Computed values

| formula | system | functional | remark | shortest In-P bond distance [Å] | distance from In to its farthest bonded P neighbor [Å] | surface–adsorbate In–Cl bond length [Å] |
|---|---|---|---|---|---|---|
| InP(110) (clean surface) | surface In atom (bonded to 3 P, and to Cl of the adsorbate; 0.3 Å below the adsorbate-free surface's top heavy atom) beside the adsorbed product of the step MoO2Cl2 → MoO2Cl* + Cl*, adsorbate coverage of 0.68 per nm² | r2SCAN+rVV10 | the product may have lower forms | 2.50 | 2.73 | 2.38 |